Calculated properties

- the reaction Ru(cymene)(chd)* → Ru(chd)* + cymene* on Ru(10-15) precovered with 5.9 CO per nm², 1.69 nm² cell, chd: 1,3-cyclohexadiene, cymene: p-cymene: rev-vdW-DF2 (remark: this method missed its lab check on clean surfaces' barriers; an adsorbate's ring lies on the surface, and has nearly left its metal; the barrier may be too high, as the path starts above the reactants' lowest state; only an estimate, as no saddle converged) transition-state energy relative to the adsorbed reactant 1.46 eV
- reaction IrCp(CO)2* → Ir(cyclo[CCHCHCHCH])(CO)2* + H* on Ir(211) precovered with 1.6 (Cp) per nm², surface cell area 1.82 nm²: optB88-vdW//rev-vdW-DF2 (remark: the same calculation in rev-vdW-DF2 missed its lab check on clean surfaces' barriers) transition-state energy relative to the adsorbed reactant 0.60 eV, ETS relative to the gas-phase reactant -4.00 eV, change in transition-state energy from the clean surface, with both energies relative to the gas 0.03 eV